Computed values

We ran r²SCAN on the N-doped Σ7 (321)[-111] symmetric tilt grain boundary of bcc W (interstitial impurity, 2.66 impurity atoms per nm²) and found that its shortest N-W contact is 2.04 Å, its Bader partial charge on the N solute is -1.52 e and its Δδn (normal expansion, relative to clean GB) is 0.08 Å.